Calculated properties

* GaIr$_{2}$Ti (I4/mmm): LAK calculated band gap 0.0 eV